r²SCAN predicts that CdSiP₂ chalcopyrite (uniaxial [110] strain of +3.6%) has a length of lattice vector a of 5.801 Å, a cell length c of 10.23 Å, a crystal density of 3.907 g cm⁻³, an average nearest-neighbor distance ⟨d_NN⟩ of 2.335 Å, a minimum distance from P to its nearest neighbors of 2.255 Å and a maximum first-shell bond length around phosphorus of 2.612 Å. Experiment gives unstrained CdSiP2 (I-42d) a = 5.678 Å. Experiment gives unstrained CdSiP2 (chalcopyrite, I-42d) a density of 3.97 g/cm³ (pycnometric).

r²SCAN gives B2 NiAl [Pm-3m] a length of lattice vector a of 2.861 Å, a crystal density of 6.072 g cm⁻³, an average nearest-neighbor distance ⟨d_NN⟩ of 2.478 Å and a mean separation ⟨d⟩ between nickel and its 8 closest neighbors of 2.478 Å. When it is measured, a = 2.886 Å (CsCl type (B2)) and the density is 5.86 g/cm³.

r²SCAN gives Cu4AlGaS6 [Cm] a length of lattice vector a of 6.468 Å, a unit-cell parameter b of 11.16 Å, a cell length c of 6.467 Å, a crystal density of 4.143 g cm⁻³, an average nearest-neighbor distance ⟨d_NN⟩ of 2.258 Å and a lattice angle β of the conventional cell of 111.1 degrees.

r²SCAN predicts that Mg2CuGaSe4 [I-42m] (+1.6% uniaxial strain along [110]) has a length of lattice vector a of 5.826 Å, a cell length c of 11.39 Å, a crystal density of 4.276 g cm⁻³, an average nearest-neighbor distance ⟨d_NN⟩ of 2.467 Å, a minimum distance from Mg to its nearest neighbors of 2.559 Å and a maximum first-shell bond length around magnesium of 2.565 Å.

r²SCAN+D3(BJ) predicts that Zr₂SnS₂Se₄ [P3m1, trigonal] (uniaxial [112̄0] strain of +2.4%) has a length of lattice vector a of 3.762 Å, a cell length c of 18.14 Å, a crystal density of 5.015 g cm⁻³, an average nearest-neighbor distance ⟨d_NN⟩ of 2.631 Å, a minimum distance from S to its nearest neighbors of 2.561 Å and a maximum first-shell bond length around sulfur of 2.627 Å.

r²SCAN gives MgSiO3 [R32] (at 4 GPa) a length of lattice vector a of 4.808 Å, a cell length c of 12.71 Å, a crystal density of 3.930 g cm⁻³, an average nearest-neighbor distance ⟨d_NN⟩ of 1.827 Å, a minimum distance from Mg to its nearest neighbors of 1.923 Å and a maximum first-shell bond length around magnesium of 2.145 Å. Measurements on MgSiO3 (enstatite, orthorhombic, Pbca) at ambient pressure find a density of 3.2 g/cm³.

r²SCAN predicts that AlBN₂ [Pmn2₁, orthorhombic] (pressure: 16 GPa) has a length of lattice vector a of 2.772 Å, a unit-cell parameter b of 4.967 Å, a cell length c of 4.406 Å, a crystal density of 3.603 g cm⁻³, an average nearest-neighbor distance ⟨d_NN⟩ of 1.612 Å and a minimum distance from N to its nearest neighbors of 1.529 Å.

r²SCAN gives InGa₂Al [Pmmm, orthorhombic] a length of lattice vector a of 2.993 Å, a unit-cell parameter b of 3.071 Å, a cell length c of 8.589 Å, a crystal density of 5.916 g cm⁻³ and an average nearest-neighbor distance ⟨d_NN⟩ of 2.827 Å.